Simulation summary

1. SrAs2S4 (P1): PET-OMAD-S (machine-learned potential) E_f -0.69 eV per atom
2. monoclinic La4Ga4SeS (No. 12): DFT-PBEsol E_f -1.31 eV per atom
3. Li2PtH4 (I4/mmm): DFT-r2SCAN E_f -0.49 eV per atom
4. orthorhombic cesium potassium chloride CsK3Cl4 (No. 65): MACE-MPA-0 (machine-learned potential) E_f -2.04 eV per atom
5. hexagonal intermetallic TaRh2 (No. 194): optPBE-vdW E_f -0.51 eV per atom
6. BaMgCu2 (R-3m): SOGGA E_f 0.02 eV per atom
7. hexagonal intermetallic Mg7In (No. 187): DFT-r2SCAN E_f -0.04 eV per atom
8. hexagonal Ti4InO2S (No. 187): r2SCAN+rVV10 E_f -1.76 eV per atom
9. orthorhombic K5RbAu4BrCl (No. 44): r2SCAN+D4 (remark: doubtful: it includes the strain energy of another functional's geometry) E_f -0.87 eV per atom
10. rhombohedral hafnium titanium nitride Hf2TiN2 (No. 166): r2SCAN+rVV10 E_f -1.68 eV per atom
11. orthorhombic Ba2HfZrAu4Ga4 (No. 44): SevenNet-l3i5 (machine-learned potential) E_f -0.60 eV per atom
12. orthorhombic intermetallic V3Cr4W5 (No. 44): SevenNet-0 (machine-learned potential) E_f -0.17 eV per atom
13. monoclinic yttrium aluminum gallium silicide Y4AlGaSi4 (No. 12): r2SCAN+D3(BJ) E_f -0.81 eV per atom
14. tetragonal magnesium nickel oxide MgNiO2 (No. 123): BLYP E_f -1.82 eV per atom
15. AlInTeS5 (P1): PET-MAD-S 1.6 (machine-learned potential) E_f -0.59 eV per atom
16. monoclinic TlCdFBr2 (No. 11): DFT (LDA) (remark: doubtful: it includes the strain energy of another functional's geometry) E_f -1.37 eV per atom
17. tetragonal intermetallic WRh (No. 123): OFR2 E_f -0.16 eV per atom
18. orthorhombic cobalt nickel boride CoNiB2 (No. 31): DFT-PBEsol E_f -0.39 eV per atom
19. orthorhombic lanthanum gallium selenide LaGaSe2 (No. 26): DFT-HSE06 E_f -1.57 eV per atom
20. monoclinic Ba2ZnCd3Al2Si2 (No. 5): PET-OMAD-S (machine-learned potential) E_f -0.28 eV per atom
21. tetragonal hafnium ruthenium germanide HfRu2Ge (No. 123): DFT-PBEsol E_f -0.62 eV per atom
22. tetragonal intermetallic Zr3PdZn2 (No. 99): r2SCAN+D3(BJ)-ATM+SOC E_f -0.39 eV per atom
23. tetragonal intermetallic CaZrPt2Al (No. 119): DFT-PBEsol E_f -0.91 eV per atom
24. MgZn4Se2Te3 (R3m): MS2 (remark: doubtful: it includes the strain energy of another functional's geometry) E_f -0.56 eV per atom
25. tetragonal thallium cadmium fluoride Tl2CdF4 (No. 139): PET-MAD-S 1.6 (machine-learned potential) E_f -2.15 eV per atom
26. La2NiCu3 (Pmm2): r2SCAN+rVV10 E_f -0.19 eV per atom
27. triclinic KGaGeSe3S (No. 1): DFT-r2SCAN E_f -0.79 eV per atom
28. Hf2RuAu (Fm-3m): DFT-HSE06 E_f -0.52 eV per atom
29. orthorhombic intermetallic LaIrCu (No. 74): DFT (LDA) E_f -0.48 eV per atom
30. tetragonal intermetallic VAu (No. 123): r2SCAN+SOC E_f 0.02 eV per atom
31. monoclinic CdZn3TeSe3 (No. 6): AM05 E_f -0.57 eV per atom
32. orthorhombic intermetallic HfPdIn (No. 63): DFT-r2SCAN E_f -0.54 eV per atom